DFT results

Crystal; Space group; System; Functional; Remark; Change in the relaxed work of separation per S atom (its segregation energy from the crystal to the new surface, negative if it embrittles) [eV]; Relative change in the relaxed work of separation (from the pure crystal's) [%]; Relaxed work of separation (both faces together) [J/m²]
cobalt disilicide; Fm-3m; cleavage along a (111) plane doped with S at Si sites, fluorite lattice, S sheet at 2.05 per nm² = 1 per 4 2D primitive cells, neutral cell, interplanar spacing at the cut 1.53 Å, Si termination on both cleaved faces; r2SCAN meta-GGA; not checked against measurements; -1.87; -18.3; 2.74